Within hybrid DFT (HSE06), NiVKAs2 (I-4m2) is found to have a calculated band gap of 0.8 eV. Al14ZnMg (Amm2) was studied in DFT (r2SCAN), where its calculated band gap equals 0.0 eV.